Crystal; Symmetry; System; Functional; Result; measured
ScAlO3; R3c, No. 161; 7.5 GPa; DFT-PBEsol; "lattice constant a 5.030 Å; lattice constant c 12.93 Å; density 4.220 g/cm³; mean distance to the nearest neighbour 1.896 Å; shortest distance from Sc to its first shell of neighbours 2.034 Å; longest distance from Sc to its first shell of neighbours 2.186 Å"; ScAlO3 (perovskite, Pnma) at ambient pressure: density 4.28 g/cm³
BiAlPAs; Pmm2, No. 25; -; DFT-PBEsol; "lattice constant a 4.044 Å; lattice constant b 4.269 Å; lattice constant c 6.280 Å; density 5.235 g/cm³; mean distance to the nearest neighbour 2.499 Å; shortest distance from P to its first shell of neighbours 2.371 Å"; -